DFT-LDA predicts that Cu2MgO4 (No. 2) has an E_form of -1.31 eV atom⁻¹.